Calculations on a neutral In interstitial in RbAgInCl6 (C2, No. 5) (supercell size: 27 atoms, reference: pure elements) with HSE06 (remark: doubtful: it includes the strain energy of another functional's geometry) yield an E_f of -6.04 eV.

With MS0, we obtain for a neutral Rb interstitial in RbTlClBr (P4/mmm, No. 123) (supercell size: 32 atoms, reference: pure elements) (remark: doubtful: it includes the strain energy of another functional's geometry) an E_f of 0.46 eV.